Simulation summary

non-crystalline In–Ga–Zn oxide with [In]:[Ga]:[Zn] = 10:1:1, O atom (bonded to 3 In; 3.10 Å from the defect) at interstitial H (charge +1; as a hydroxyl; nearest metals In at 2.5 Å, In at 2.6 Å, Zn at 2.8 Å, In at 3.1 Å and Ga at 3.3 Å) | HSE06 on r2SCAN geometries (remark: such values missed their lab check; a learned potential made the glass) | quadrupole coupling C_Q of ¹⁷O: 2.53 MHz
non-crystalline In–Ga–Zn oxide with [In]:[Ga]:[Zn] = 2:1:1, O atom (bonded to 2 In, 1 Ga and 1 Zn; 2.60 Å from the defect) at interstitial H (charge -1; as a hydroxyl; nearest metals In at 2.7 Å, In at 2.8 Å, In at 2.9 Å, Ga at 2.9 Å and Ga at 2.9 Å) | LAK on r2SCAN geometries (remark: such values missed their lab check; a learned potential made the glass; metals trap two of the electrons, and in HSE06 such forms are almost never as stable as charge +1; includes a lasting rearrangement of the glass) | quadrupole coupling C_Q of ¹⁷O: -1.21 MHz
low-density a-InGaZnO4 (ρ = 5.53 g/cm³), O atom (neighbours Zn at 1.91 Å (which has 4 O), Ga at 1.92 Å (5 O), Zn at 2.00 Å (4 O), Ga at 2.09 Å (4 O); 2.44 Å from the defect) at interstitial H (charge -1; as H on metal; nearest metals Ga at 1.6 Å, Zn at 2.0 Å, Ga at 2.6 Å, Zn at 3.1 Å and In at 3.2 Å) | r2SCAN (remark: such values missed their lab check; a learned potential made the glass; usually not the lowest form at this charge) | quadrupole coupling C_Q of ¹⁷O: 2.60 MHz | field-gradient asymmetry η: 0.20
non-crystalline In–Ga–Zn oxide with [In]:[Ga]:[Zn] = 1:3:2, O atom (bonded to 2 Ga and 1 Zn at 1.84 to 2.01 Å) (the higher in coupling of 2 such), quenched, defect-free, sample ID 2 | LAK on r2SCAN geometries (remark: such values missed their lab check; a learned potential made the glass) | quadrupole coupling C_Q of ¹⁷O: 4.66 MHz
Ga-Zn-O in the amorphous phase (Ga:Zn at. ratio 1:1), O atom (bonded to 2 Ga and 1 Zn at 1.82 to 1.96 Å), quenched, defect-free, sample ID 2 | r2SCAN (remark: such values missed their lab check; a learned potential made the glass) | quadrupole coupling C_Q of ¹⁷O: 5.01 MHz | field-gradient asymmetry η: 0.62
In-Zn-O in the amorphous phase (In:Zn at. ratio 1:3), O atom (of a hydroxyl; neighbours Zn at 2.07 Å (which has 4 O), Zn at 2.13 Å (4 O), Zn at 2.24 Å (4 O); H at 0.988 Å; 0.99 Å from the defect) at interstitial H (charge -1; as a hydroxyl; nearest metals Zn at 2.2 Å, Zn at 2.4 Å, Zn at 2.4 Å, Zn at 2.4 Å and Zn at 2.4 Å) | r2SCAN (remark: such values missed their lab check; a learned potential made the glass; it may ionize in a larger cell; metals trap two of the electrons, and in HSE06 such forms are almost never as stable as charge +1) | quadrupole coupling C_Q of ¹⁷O: -5.16 MHz | field-gradient asymmetry η: 0.50
non-crystalline In–Ga–Zn oxide with [In]:[Ga]:[Zn] = 1:3:6, O atom (bonded to 4 Zn; 3.04 Å from the defect) at an O vacancy (charge 0; the missing O was bonded to 1 In, 2 Ga and 1 Zn; nearest metals Ga at 1.6 Å, Ga at 1.7 Å, Zn at 1.8 Å, In at 2.8 Å and Ga at 3.2 Å) | LAK on r2SCAN geometries (remark: such values missed their lab check; a learned potential made the glass) | quadrupole coupling C_Q of ¹⁷O: -1.19 MHz
non-crystalline In–Ga–Zn oxide with [In]:[Ga]:[Zn] = 1:1:2, O atom (bonded to 2 Ga and 1 Zn; 3.86 Å from the defect) at interstitial H (charge -1; as a hydroxyl; nearest metals Zn at 2.4 Å, Zn at 2.5 Å, In at 2.7 Å, Zn at 2.8 Å and Zn at 3.3 Å) | r2SCAN (remark: such values missed their lab check; a learned potential made the glass; metals trap two of the electrons, and in HSE06 such forms are almost never as stable as charge +1; includes a lasting rearrangement of the glass) | quadrupole coupling C_Q of ¹⁷O: 5.50 MHz | field-gradient asymmetry η: 0.19
non-crystalline In–Ga–Zn oxide with [In]:[Ga]:[Zn] = 1:2:1, O atom (bonded to 2 In and 1 Ga; 2.53 Å from the defect) at interstitial H (charge -1; as a hydroxyl; nearest metals In at 2.6 Å, Ga at 2.6 Å, In at 2.6 Å, Ga at 2.9 Å and Ga at 3.3 Å) | r2SCAN (remark: such values missed their lab check; a learned potential made the glass; metals trap two of the electrons, and in HSE06 such forms are almost never as stable as charge +1; includes a lasting rearrangement of the glass) | quadrupole coupling C_Q of ¹⁷O: 4.76 MHz | field-gradient asymmetry η: 0.71
non-crystalline In–Ga–Zn oxide with [In]:[Ga]:[Zn] = 2:1:2, O atom (bonded to 1 In, 1 Ga and 1 Zn at 1.83 to 2.11 Å), quenched, defect-free, sample ID 1 | r2SCAN with semicore states (remark: such values missed their lab check; a learned potential made the glass) | quadrupole coupling C_Q of ¹⁷O: 5.04 MHz
amorphous In-Zn oxide (In:Zn = 1:1), O atom (bonded to 3 In and 1 Zn; 2.92 Å from the defect) at an O vacancy holding one H (charge +1; as H on metal; the missing O was bonded to 3 In and 1 Zn; nearest metals Zn at 2.0 Å, In at 2.2 Å, In at 2.2 Å, In at 2.7 Å and Zn at 3.3 Å) | LAK on r2SCAN geometries (remark: such values missed their lab check; a learned potential made the glass) | quadrupole coupling C_Q of ¹⁷O: -2.49 MHz
non-crystalline In–Ga–Zn oxide with [In]:[Ga]:[Zn] = 2:2:1, O atom (bonded to 1 In and 2 Ga; 2.58 Å from the defect) at interstitial H (charge -1; as H on metal; nearest metals In at 1.9 Å, In at 2.0 Å, Ga at 2.6 Å, Ga at 3.1 Å and In at 3.1 Å) | r2SCAN (remark: such values missed their lab check; a learned potential made the glass; usually not the lowest form at this charge) | quadrupole coupling C_Q of ¹⁷O: 5.85 MHz | field-gradient asymmetry η: 0.49
non-crystalline In–Ga–Zn oxide with [In]:[Ga]:[Zn] = 2:3:1, O atom (bonded to 1 In, 2 Ga and 1 Zn; to 2 Ga and 1 Zn without the defect; 3.12 Å from the defect) at an O vacancy (charge +2; the missing O was bonded to 2 Ga and 1 Zn; nearest metals Zn at 1.6 Å, Ga at 2.4 Å, Ga at 2.7 Å, Zn at 3.5 Å and Ga at 3.5 Å) | LAK on r2SCAN geometries (remark: such values missed their lab check; a learned potential made the glass) | quadrupole coupling C_Q of ¹⁷O: 2.89 MHz
Ga-Zn-O in the amorphous phase (Ga:Zn at. ratio 5:1), O atom (bonded to 2 Ga and 1 Zn; 3.78 Å from the defect) at interstitial H (charge -1; as a hydroxyl; nearest metals Zn at 2.4 Å, Ga at 2.4 Å, Ga at 2.9 Å, Ga at 3.1 Å and Ga at 3.6 Å) | LAK on r2SCAN geometries (remark: such values missed their lab check; a learned potential made the glass; metals trap two of the electrons, and in HSE06 such forms are almost never as stable as charge +1; includes a lasting rearrangement of the glass; the sign means little, as η is near 1) | quadrupole coupling C_Q of ¹⁷O: -4.78 MHz
non-crystalline In–Ga–Zn oxide with [In]:[Ga]:[Zn] = 4:2:3, O atom (bonded to 2 In and 2 Ga; 3.05 Å from the defect) at an O vacancy holding two H (charge +2; as one H on metal and a hydroxyl; the missing O was bonded to 3 In and 1 Zn; nearest metals In at 2.0 Å, Zn at 2.1 Å, In at 2.3 Å, In at 2.7 Å and Ga at 3.1 Å) | HSE06 on r2SCAN geometries (remark: such values missed their lab check; a learned potential made the glass) | quadrupole coupling C_Q of ¹⁷O: -2.12 MHz
Ga2O3 (amorphous), O atom (bonded to 3 Ga at 1.88 to 1.91 Å), quenched, defect-free, sample ID 4 | LAK on r2SCAN geometries (remark: such values missed their lab check; a learned potential made the glass) | quadrupole coupling C_Q of ¹⁷O: 5.66 MHz